Crystal & Symmetry & System & Method & Remark & Result \\
\hline
SrLaPSe & R3m & under biaxial strain of +0.8% in the (0001) plane & PET-MAD-S 1.6 (machine-learned potential) & - & energy difference ΔE with respect to the unstrained lattice 1.210 meV/atom; direction-averaged in-plane stress σ$_{ip}$ (positive for tension) 0.801 GPa \\
SrLaO$_4$ & Cm & (100) biaxial strain, ε$_∥$ = +2.25%, ε$_⊥$ = 0 & HSE06 & without LO-TO splitting & highest optical phonon frequency at Γ 1222 cm^-1 \\